| Compound | Space group | Method | Remark | ΔHf [eV per atom] | experiment |
|---|---|---|---|---|---|
| Mg2GeTiO6 | Cc | r2SCAN | - | -2.8 | - |
| TiSi2O6 | C222 | PBEsol | - | -2.9 | - |
| rutile VO2 | P42/mnm | PBE | - | -2.3 | formation enthalpy = -713 kJ/mol (tetragonal) |
| EuLuCuS3 | Cmcm | PBE+U | - | -1.9 | - |
| K6ZnTe4 | P63mc | r2SCAN | - | -1.2 | - |
| ZrHf3O8 | I-42d | MACE-MPA-0 (machine-learned potential) | - | -3.7 | - |
| Pt2GeSi | Pmc21 | PBE | - | -0.6 | - |
| InGaSe3 | R32 | AM05 | doubtful: it includes the strain energy of another functional's geometry | -0.4 | - |